Simulation summary

SnCoFe2N (P4/mmm), neutral N-on-Sn antisite defect, 30-atom cell, chemical potentials of the pure elements / r2SCAN (remark: doubtful) / ΔEf 1.90 eV
Al2CdS3Se (P1), neutral Cd-on-Al antisite defect (site 1 of 2), 35-atom cell, chemical potentials of the pure elements / vdW-DF-C09 (remark: doubtful: it includes the strain energy of another functional's geometry) / ΔEf 2.75 eV
CuAgSbS4 (Imma), neutral Ag vacancy, 28-atom cell, chemical potentials of the pure elements / r2SCAN / ΔEf 0.82 eV
ScAgTe2 (P2/m), neutral Te vacancy (site 2 of 2), 32-atom cell, from the pure elements / WC (remark: doubtful: it includes the strain energy of another functional's geometry) / ΔEf 1.65 eV
ordered InP0.625Sb0.375 (Cm), neutral Sb-on-P antisite defect (site 1 of 5), 32-atom cell, chemical potentials of the pure elements / HSE06 (remark: doubtful: it includes the strain energy of another functional's geometry) / ΔEf 0.38 eV
Sn3RhIr2Mg3 (P-62m), neutral Rh-on-Ir antisite defect, 27-atom cell, chemical potentials of the pure elements / optB88-vdW (remark: doubtful: it includes the strain energy of another functional's geometry) / ΔEf -0.27 eV
Ta3B2As (P63/mmc), neutral As-on-B antisite defect, 36-atom cell, chemical potentials of the pure elements / r2SCAN / ΔEf 2.30 eV
Zn5CdSeTe5 (P3m1), neutral Cd vacancy, 48-atom cell, chemical potentials of the pure elements / r²SCAN+D3(BJ) / ΔEf 3.05 eV